Computed values

* TlGaSSe (P63mc), +3.6% uniaxial strain along [11-20]: DFT-LDA calculated energy band gap 0.18 eV
* tetragonal Ag5Cu3 (No. 107): DFT (PBEsol) heat of formation 0.07 eV/atom